DFT results

At the vdW-DF3-opt2 level, P at the B position in BaIrRhB2 (space group I-4m2, no. 119) (1 in 10) shows an energy of substitution of -1.15 eV.
At the r²SCAN+SOC level, Mo at the vanadium position (site 2 of 4) in HfTa3V4C8 (space group Pm, no. 6) (1 in 8) (remark: doubtful: it includes the strain energy of another functional's geometry) shows an energy of substitution of 1.13 eV.
According to DFT (r2SCAN), Ta at the Nb position in double perovskite Sr2AlNbO6 (1 in 4) has an energy of substitution of -0.75 eV.
At the OFR2 level, Cu at the Al position in D0c Pt3Al (1 in 8) (remark: doubtful: it includes the strain energy of another functional's geometry) shows an energy of substitution of 2.73 eV.
According to r²SCAN+rVV10, Sb at the Ni position in Cr3Si-type V3Ni (1 in 8) has an energy of substitution of 0.39 eV.
At the DFT-PBEsol level, Sn substituting for Si in FeSi (space group Pm-3m) (1 in 16) shows an energy of substitution of 3.07 eV.
At the r²SCAN+rVV10 level, Fe substituting for Ir in V6IrNi (space group Pm-3) (1 in 4) shows an energy of substitution of 1.79 eV.
According to SevenNet-0 (machine-learned potential), Pt at the Ag position in AgCu6 (space group I4/mmm, no. 139) (1 in 5) has an energy of substitution of -0.57 eV.
At the DFT (r2SCAN) level, Fe substituting for Mn in TiW2Mn (space group F-43m) (1 in 8) shows an energy of substitution of 0.17 eV.
According to DFT (r2SCAN), As at the S position in epsilon-In2S3 (1 in 18) has an energy of substitution of 2.29 eV.
At the PET-OMat-S+D3(BJ) (machine-learned potential) level, Ti substituting for In in Cu2InAlS2Se2 (space group P1) (1 in 4) shows an energy of substitution of -0.73 eV.
At the hybrid DFT (HSE06) level, Rh at the Sn position in Sr2SnO4 (space group Cmce, no. 64) (1 in 4) shows an energy of substitution of 2.91 eV.
According to hybrid DFT (HSE06), Fe at the Ir position (5-fold site) in Ir5Ge7 (space group I4mm, no. 107) (1 in 15) has an energy of substitution of 2.39 eV.
At the MACE-MPA-0 (machine-learned potential) level, Mo at the Fe position in Fe2B (space group I4/mcm, no. 140) (1 in 16) shows an energy of substitution of 0.41 eV.
According to DFT (r2SCAN), Bi at the Sn position in Sr2CaSnTe4 (space group P2/m, no. 10) (1 in 4) has an energy of substitution of 1.39 eV.
According to DFT-PBEsol, As at the Se position in ordered Mg0.75Cd0.25Se (space group P-43m, no. 215) (1 in 16) has an energy of substitution of 2.86 eV.
At the PET-OMat-S (machine-learned potential) level, Ni at the Co position (next to 5 Co, 1 Ru and 8 Si) in RuCo4Si5 (space group P4/mmm, no. 123) (1 in 16) shows an energy of substitution of 0.29 eV.
At the DFT (r2SCAN) level, Sb at the Ge position in Mo4GaGeC2 (space group P-6m2, no. 187) (1 in 4) shows an energy of substitution of 0.87 eV.
At the hybrid DFT (HSE06) level, Cd substituting for Pd (next to 4 Ag and 8 Pd) in Pd3Ag (space group Cmmm) (1 in 27) shows an energy of substitution of -1.37 eV.
According to DFT (LDA), Co substituting for Mo in A15 Mo3Si (space group Pm-3n) (1 in 24) (remark: doubtful: it includes the strain energy of another functional's geometry) has an energy of substitution of 1.24 eV.
According to DFT (r2SCAN), Ge at the Bi position (next to 1 Bi and 3 Pd) in PtPd3Bi8 (space group R-3, no. 148) (1 in 16) has an energy of substitution of 0.46 eV.
According to hybrid DFT (HSE06), Ir at the Ti position in 1T-TiTe2 (1 in 9) (remark: doubtful: it includes the strain energy of another functional's geometry) has an energy of substitution of 1.58 eV.
According to optPBE-vdW, S substituting for Se in Sr3Sc2Cu2O5Se2 (space group I4/mmm) (1 in 4) (remark: doubtful: it includes the strain energy of another functional's geometry) has an energy of substitution of -0.38 eV.
According to hybrid DFT (HSE06), I at the S position in a sheet of InBiS (1 in 12) (remark: doubtful: a missing or small moment may come from starting with too little spin, or none) has an energy of substitution of 1.34 eV.